Calculated properties

* monoclinic zirconium oxide, $\mathrm{Va_{O}}$ center, most stable geometry for each charge state: r²SCAN (remark: not checked against measurements) V$_{rel}$ (q = 0) -1.1 Å³, strain derivative of the formation energy in charge state 0 under tensile biaxial strain in the (001) plane -12 meV/%, strain derivative of the defect formation energy under uniaxial tension along [100], charge state 0 -1 meV/%
* ordered Hf$_{0.5}$Zr$_{0.5}$O$_{2}$ (Pc, no. 7), $\mathrm{Au_{Hf}}$ center, ordered alloy, lowest-energy configuration for each charge state: r²SCAN (remark: not checked against measurements) relaxation volume ΔV$_{rel}$ of the +1 charge state, Fermi energy at the valence band edge 3.1 Å³, V$_{rel}$ (q = +1, E$_{F}$ = CBM) 5.1 Å³, sensitivity of the defect formation energy to biaxial tensile strain in the (001) plane, charge state +1, electron chemical potential at the VBM -62 meV/%, strain coefficient of the formation energy for uniaxial stress along [100], tension positive, charge state q = +1, E$_{F}$ = VBM -74 meV/%
* ZB indium(III) phosphide, $\mathrm{P_{In}}$ center, most stable geometry for each charge state: r²SCAN relaxation volume ΔV$_{rel}$ of the +2 charge state, Fermi energy at the valence band edge -12.2 Å³, V$_{rel}$ (q = +2, E$_{F}$ = CBM) 15.2 Å³, sensitivity of the defect formation energy to biaxial tensile strain in the (001) plane, charge state +2, electron chemical potential at the VBM 47 meV/%, strain coefficient of the formation energy for uniaxial stress along [110], tension positive, charge state q = +2, E$_{F}$ = VBM 23 meV/%
* ruthenium metal (P6$_{3}$/mmc, no. 194), carbon interstitial migration, C at the maximum of the energy profile for [001] diffusion, neighboring 3 Ru: r²SCAN (remark: rough, from a coarse k-mesh) Ω$_{rel}$ 9.7 Å³
* PtAl (P2$_{1}$3, no. 198), $\mathrm{Va_{Pt}}$ center: r²SCAN Ω$_{rel}$ (supercell size: 128 sites) -4.2 Å³
* magnesia (Fm-3m, no. 225), $\mathrm{Na_{Mg}}$-$\mathrm{Va_{O}}$, most stable geometry for each charge state: DD-r2SCAN (remark: not checked against measurements) relaxation volume ΔV$_{rel}$ of the -1 charge state, Fermi energy at the valence band edge 7.3 Å³, V$_{rel}$ (q = -1, E$_{F}$ = CBM) -3.1 Å³, lowest (most negative or least positive) strain derivative of the formation energy among defect orientations, (001) biaxial tension, charge state -1, Fermi level at the valence band maximum -140 meV/%, maximum dE_f/dε over defect orientations for biaxial tensile strain in the (001) plane, q = -1, E$_{F}$ at the VBM -102 meV/%, strain derivative of the defect formation energy for uniaxial stress along [110] (tensile strain positive), charge state -1, E$_{F}$ at the VBM, minimum over defect orientations -66 meV/%, max. dE_f/dε over orientations (uniaxial stress ∥ [110], tensile ε > 0, q = -1, E$_{F}$ = E$_{VBM}$) -48 meV/%
* InGaZnO4 (P2/m), vacancy of In next to interstitial H, with its cations ordered, in its lowest form at each charge: DD-r2SCAN (remark: not checked against measurements) relaxation volume ΔV$_{rel}$ of the -1 charge state, Fermi energy at the valence band edge 1.2 Å³, V$_{rel}$ (q = -1, E$_{F}$ = CBM) -2.5 Å³
* wurtzite AlN (P63mc), Y on Al's site, in its lowest form at each charge: DD-r2SCAN (remark: not checked against measurements) V$_{rel}$ (q = 0) 12.6 Å³, strain derivative of the formation energy in charge state 0 under tensile biaxial strain in the (001) plane -309 meV/%, strain derivative of the defect formation energy under uniaxial tension along [100], charge state 0 -110 meV/%